Computed values

single Co adatom on clean AlN(10$\bar{1}$0) by transition-state theory on PBEsol with r2SCAN+rVV10's prefactor (remark: the same calculation in r2SCAN+rVV10 missed its lab check on barriers; assumes that the spin changes freely along the path; functionals disagree on its spin) → single-path hopping rate in the most favorable direction at 25 °C 13 s⁻¹, single-path hopping rate in the most favorable direction at 100 °C 2400 s⁻¹, single-path hopping rate in the most favorable direction at 250 °C 930000 s⁻¹, single-path hopping rate in the most favorable direction at 400 °C 2.5e+07 s⁻¹
HfCl$_{4}$/SrO-terminated tetragonal SrTiO$_{3}$(001) (clean), coverage 0.83 per nm², intact by HSE06-D3//r2SCAN+rVV10 (remark: not checked against measurements; the real surface's reconstruction is left out; a bond of the surface opens) → adsorption energy (negative if bound) -5.00 eV
amorphous InGaZnO4 of low density (4.75 g/cm³), O atom (bonded to 1 In and 2 Zn; 3.43 Å from the defect) at an O vacancy (charge 0; the missing O was bonded to 1 In, 1 Ga and 1 Zn; nearest metals In at 1.5 Å, Zn at 1.7 Å, Ga at 2.7 Å, Zn at 2.9 Å and Zn at 3.5 Å) by DFT (r2SCAN) (remark: not checked against measurements; a learned potential made the glass; includes a lasting rearrangement of the glass; with the core hole its sign may differ) → initial-state O 1s binding energy relative to the average for oxygen in the defect-free film -0.49 eV, initial-state chemical shift of the O 1s XPS binding energy from the same atom's defect-free value -0.42 eV
the intermediate in the aqueous cleavage of the Si-O bond of Si(NHSiH3)2(OH)-OSiH3 (a cluster model of silicon oxynitride) by F⁻, 3 further explicit waters, etchant at 1 mol/L, associative path; at this point: adduct by B3LYP-D4/C-PCM → interatomic distance r(Si-O) for the bond to the departing group 1.755 Å, new Si–F bond length 1.786 Å, bond angle between the newly attached and departing groups 179 deg
monoclinic hafnium oxide, N$_{O}$–In$_{Hf}$ pair, charge +3, at a 3-fold site of O, C1 symmetry, atom: the defect's N, with 2 O and 2 Hf as neighbours by DFT (r2SCAN) → highest local vibrational mode (LVM) frequency with only this atom allowed to move 907 cm-1, Einstein wavenumber along the intermediate principal axis (all other atoms fixed) 744 cm-1, ν̃_E (softest axis, all other atoms fixed) 316 cm-1
sublimation of W$_{2}$Br$_{8}$S$_{2}$, molecular crystal, space group P21/c, 2 formula units per primitive cell by PBE0-D4//rev-vdW-DF2 (remark: the same calculation in rev-vdW-DF2 missed its lab check on differences between like compounds) → static sublimation energy without vibrational contributions 186.1 kJ/mol, enthalpy of sublimation at 298 K 181.1 kJ/mol, D4 term of the sublimation energy excluding zero-point and thermal effects 202.9 kJ/mol
surface-bound CO$_{2}$ on silicon-terminated CoSi$_{2}$(111) by rev-vdW-DF2 (remark: this method missed its lab check on binding energies) → ΔG$_{ads}$ (harmonic approximation, 200 °C, 10 Pa) 0.54 eV, ΔG$_{ads}$ (harmonic approximation, 300 °C, 10 Pa) 0.80 eV, ΔG$_{ads}$ (harmonic approximation, 400 °C, 10 Pa) 1.05 eV
surface reaction CH$_{2}$_ads → CH_ads + H_ads on Ir(111) with 3.9 × 10¹⁴ cm⁻² of preadsorbed C, 1.03 nm² cell by rev-vdW-DF2 (remark: this method missed its lab check on clean surfaces' barriers; the search may have missed a lower arrangement of the layer; the clean surface's value is doubtful) → coverage-induced shift of the transition-state energy from its clean-surface value, both relative to the gas phase 0.27 eV
bare NiSi(010), in the setting Pnma, whose b is the shortest axis, surface Ni atom (bonded to 4 Si, and to In of the adsorbate; level with the adsorbate-free surface's top heavy atom) beside reacted InCl3 (split into In (on Ni) and 3 × Cl (on Si)), coverage 0.89 per nm² by r2SCAN ΔSCF on r2SCAN+rVV10 geometries (remark: its lab check passed, but had no case like this; the thin slab distorts; the surface is metastable, as it has a lower form; other products may be lower) → Ni 2p3/2 binding energy shift relative to the substrate peak -0.54 eV, ΔBE_initial(Ni 2p3/2) vs. substrate peak -0.66 eV, final-state (screening) contribution to the Ni 2p3/2 binding energy shift from the substrate line 0.12 eV
non-crystalline In–Ga–Zn oxide with [In]:[Ga]:[Zn] = 4:1:1, Zn atom (bonded to 5 O; to 6 O without the defect; 3.80 Å from the defect) at an O vacancy (charge 0; the missing O was bonded to 4 In; nearest metals In at 1.7 Å, In at 1.9 Å, In at 2.4 Å, In at 2.7 Å and In at 3.5 Å) by LAK on r2SCAN geometries (remark: such values missed their lab check; a learned potential made the glass) → C_Q (e²qQ/h) of ⁶⁷Zn 14.4 MHz
RhSi (rhodium silicide) (space group No. 62), W$_{Si}$ by RPBE + defect scattering theory (remark: not checked against measurements; only the initial slope, as a whole at.% may add far less; may not be converged with the cell's size) → average residual resistivity per at.% over crystal directions, dilute limit 161 μΩ cm per at.%
S substituting for Co at the coincidence interface of Si-terminated CoSi2(111) with β-Si3N4(0001), one solute atom per 0.49 nm², matched at 4:1 surface cells, rotated by 0°, Si3N4 strained by -1.2% and -1.2% by DFT (PBEsol) (remark: the same calculation in r2SCAN missed its lab check; an idealized interface, with no sites tried inside the Si3N4; the fracture surfaces are metastable) → Rice-Wang ΔW$_{sep}$ per solute, solute retained on the cleaved CoSi$_{2}$ surface (< 0 embrittling) -0.91 eV
amorphous Al$_{2}$O$_{3}$ surface with an OH density of 7.2 nm⁻², HfCl4 adsorbed on a full inhibitor layer of bis(dimethylamino)dimethylsilane (bound by SiMe2(NMe2)2 + H* → SiC4H12N* + C2H7N; 1.8 per nm²), less one molecule per cell,, 1.11 nm² cell, gas at 10 Pa by transition-state theory on rev-vdW-DF2//r2SCAN+rVV10 (remark: not checked against measurements; one patch of a glass that a learned potential made; the slab has a lower form; with estimated vibrations) → log10(θ) at adsorption-desorption equilibrium for the intact molecule, 250 °C, reactions ignored 0.0
α-cristobalite SiO$_{2}$(101) with 4.9 Si-H per nm² and adsorbed H$_{2}$O, coverage 0.61 per nm², intact by RPA+rSE@PBEsol//r2SCAN+rVV10 (remark: not checked against measurements) → adsorption energy (negative if bound) -0.26 eV
gas-phase reaction InH2I → InHI + H by CCSD(T)//PBE0-D3(BJ) (remark: not checked against measurements) → bond dissociation enthalpy at 298 K 285.8 kJ/mol
clean W(110), reaction [I]* + Hf(NMe2)4 → NMe2* + [I]Hf(NMe2)3 (Hf(NMe2)4 = tetrakis(dimethylamido)hafnium) at a full inhibitor layer of iodoethane (bound by EtI → C2H4* + I* + ½ H2; 2.7 per nm²), less one molecule per cell,, 1.48 nm² cell, gas at 10 Pa by transition-state theory on rev-vdW-DF2//r2SCAN+rVV10 (remark: not checked against measurements; from a constrained structure, not a true saddle; the reference layer relaxed to a lower form; with estimated vibrations) → base-10 logarithm of the per-site net rate in s⁻¹ at 150 °C, assuming no competing reactions -6.8, base-10 logarithm of the per-site net rate in s⁻¹ at 250 °C, assuming no competing reactions -6.8, base-10 logarithm of the per-site net rate in s⁻¹ at 350 °C, assuming no competing reactions -6.8
gaseous TaO(OMe)2⁺, singlet, cation of: dimethoxooxotantalum by ωB97X-D3(BJ) → zero-point energy 2.395 eV
non-crystalline In–Ga–Zn oxide with [In]:[Ga]:[Zn] = 10:1:1, O atom (bonded to 3 In and 1 Ga; 3.21 Å from the defect) at interstitial H (charge +1; as a hydroxyl; nearest metals In at 2.5 Å, In at 2.6 Å, In at 2.8 Å, In at 2.9 Å and In at 2.9 Å) by LAK on r2SCAN geometries (remark: such values missed their lab check; a learned potential made the glass; the structure isn't a minimum in HSE06; includes a lasting rearrangement of the glass) → nuclear quadrupole coupling constant C_Q of ¹⁷O 1.27 MHz
rutile TiO2 (space group P42/mnm), Cr on Ti's site by r2SCAN with HSE06 band edges (remark: this method missed its lab check on levels) → zero-phonon line for electron capture in charge state 0 2.01 eV, lattice reorganization energy λ (e⁻ capture, initial q = 0) 0.74 eV, mean energy of the phonons coupled to electron capture by a center of charge 0 79 meV, lower bound on the Huang–Rhys factor S for electron capture in charge state 0 9.3, classical electron capture barrier ΔE$_{b}$ (initial charge 0) 0.54 eV, emission bandwidth at 300 K for electron capture by a center of charge 0 0.60 eV
O-deficient, Nd-doped monoclinic ZrO$_{2}$ (P21/c), 6.25% of cation sites holding Nd and 1.56% of O sites empty for charge neutrality, clamped to the polar phase's (111) plane at 0% biaxial strain, in its own lowest orientation, one quasi-random Zr30Nd2O63 cell by DFT (LDA) (remark: not checked against measurements) → shortest axis of the pseudocubic unit cell 4.920 Å, median of the three pseudocubic lattice parameters 5.038 Å, longest pseudocubic lattice parameter 5.268 Å
beta-silicon nitride (space group No. 176), N$_{Si}$, net spin 1 μB at charge +2 and 0 μB at charge +1 by DFT (r2SCAN) (remark: a lower electronic state was found; other motions may carry the capture; one vibration describes it poorly; one charge would lose its carrier to a band; from an extrapolated curve; such barriers missed their lab check, and real ones can be far lower) → Marcus barrier for conduction-band electron capture by the +2 charge state 2.44 eV
F_O in the TiN(001)/m-ZrO$_{2}$(010)/TiN(001) stack with 5.5 excess O per nm², 4.6 Å from the electrode's outer plane at interface 1, in the monoclinic ZrO2, at a site bonded to 3 Zr, 9.2×10¹³ per cm² by DFT (r2SCAN) (remark: one site in one model) → charge state adopted at the electrode's Fermi energy 1 e, Bader electrons gained by the electrode from the defect 0.37, net Bader charge of the F atom -0.81 e, nearest-neighbour distance of the F atom (F–Zr) 2.2 Å
fluorinated bixbyite In2O3(111), with 3.4 F per nm², reaction In* + 3 F* + SiBr4(g) → In vacancy + InF2Br(g) + SiFBr3(g) at a top In atom (originally bonded to 3 O and 3 F), 1.78 nm² cell by r2SCAN+rVV10 (remark: this method missed its lab check on which materials etch) → overall ΔE per removed atom 5.21 eV
isolated slab with 6 metal-atom layers built from bulk P21/c Hf$_{0.5}$Zr$_{0.5}$O$_{2}$ in the (100) orientation, Hf and Zr in alternate planes, at -3% biaxial strain, bare by one-shot HSE06 on r2SCAN+rVV10 orbitals and geometries (remark: this method missed its lab check; the k-mesh can miss a band edge) → ionization energy from the bulk VBM averaged over both surfaces 8.49 eV
diamond-cubic Ge (space group Fd-3m), Fe on Ge's site by DD-RSH-CAM (remark: a further charge may be stable; this method missed its lab check) → highest stable charge state 0.00 e
Al silicate Al-O bond cleavage by HCl (Al(OH)$_{2}$(H$_{2}$O)-OSi(OH)$_{3}$ cluster, water as solvent), 3 further explicit waters, etchant at 1 mol/L, its parts already together, a path on which the metal first binds the new group by ωB97M-V/SMD//B3LYP-D4 (remark: this method missed its lab check; includes the metal's uptake of water; the metal may hold too few waters; forms with a further bridge, which can be much lower, were left out) → ΔE$_{elec}$ of the reactant complex vs. separated reactants -95.4 kJ/mol, electronic energy ΔE of the first TS (formation of the aluminum-chlorine bond) with the isolated reactants as zero -82.6 kJ/mol, ΔE$_{elec}$(separated reactants → IM1, bond unbroken, new metal-bound group other than H2O) -91.4 kJ/mol, ΔE$_{elec}$ of the H-transfer transition state TS2 vs. separated reactants -58.3 kJ/mol, relative electronic energy of intermediate 2 with the bond uncleaved and a new ligand other than water at the metal center (separated reactants = 0) -68.7 kJ/mol, electronic energy of TS3 (Al-O bond cleavage) relative to the separated reactants -62.0 kJ/mol
amorphous In-Ga-Zn oxide (In:Ga:Zn = 1:3:2), H atom (neighbours Ga at 1.72 Å (which has 3 O), Ga at 1.74 Å (3 O); nearest O at 2.66 and 2.68 Å) at an O vacancy holding one H (charge +1; as H on metal; the missing O was bonded to 1 In and 2 Ga; nearest metals Ga at 1.9 Å, Ga at 1.9 Å, In at 2.7 Å, Zn at 3.4 Å and In at 3.5 Å) by HSE06 on r2SCAN geometries (remark: such values missed their lab check, which had only other elements; a learned potential made the glass) → ²H NMR quadrupolar coupling parameter C_Q 0.073 MHz, electric field gradient asymmetry parameter 0.27
N_O defect in a-In-Ga-Zn-O with a cation ratio of In:Ga:Zn = 1:1:2, at an O site originally bonded to Zn at 1.97 Å, Zn at 2.07 Å, In at 2.13 Å, In at 2.29 Å by HSE06 (relaxed in HSE06) (remark: a learned potential made the glass; not checked against measurements, and a related check on crystals missed; one site in one model) → effective two-electron correlation energy (U_eff) 0.10 eV
Ta-N bond-breaking reaction in wet etching of an oxidized tantalum nitride surface (modeled as the cluster TaO(OH)$_{2}$-NHTaO(OH)$_{2}$) by aqueous OH⁻, 3 further explicit waters, etchant at 1 mol/L, hydrolysis by LC-ωPBE-D3(BJ)/SMD//B3LYP-D4 (remark: this method missed its lab check; the change with temperature is unreliable; the metal has fewer neighbors than in many solids, so may react far more easily than its film; the metal may hold too few waters; ωB97M-V's barriers on metals are below measured ones; forms with a further bridge, which can be much lower, were left out) → decadic logarithm of the Eyring–Polanyi rate per bond in s⁻¹ at 80 °C with etchant at 1 mol dm⁻³ 7.6
Gd-doped, O-deficient anatase TiO$_{2}$ (2 Gd_Ti + 1 V_O in 8 f.u.), lowest arrangement found, stress-free, space group P1 by r2SCAN+rVV10 (remark: not checked against measurements; the anatase cell is probably only metastable; the anatase cell is partly reconstructed) → mean titanium–ligand distance 1.889 Å, shortest Ti bond length 1.778 Å, ECoN(Ti) 4.7, largest deviation of Ti from its ideal lattice site 1.20 Å, mean gadolinium–ligand distance 2.356 Å, shortest Gd bond length 2.262 Å
amorphous In-Ga-Zn oxide (In:Ga:Zn = 1:3:6), Zn atom (bonded to 4 O; 3.41 Å from the defect) at an O vacancy (charge +2; the missing O was bonded to 1 In and 2 Zn; nearest metals In at 2.1 Å, Zn at 2.3 Å, Zn at 3.0 Å, Ga at 3.3 Å and Zn at 3.4 Å) by DFT (r2SCAN) (remark: such values missed their lab check; a learned potential made the glass) → C_Q (e²qQ/h) of ⁶⁷Zn 35.4 MHz, electric field gradient asymmetry parameter 0.28
Ge(110)–GeO$_{2}$ interface, mean line of the regular Ge atoms inside the amorphous GeO2 in a stack by PBEsol ΔSCF on HSE06 geometries (remark: one small model of the interface; includes this model's interface dipole) → difference of the Ge 2p binding energy from that of gaseous GeH4 (the solid's counted from the valence band maximum of Ge, and the gas's from the vacuum level) -5.21 eV